1. delafossite copper indium oxide: DFT-LDA bulk modulus 149 GPa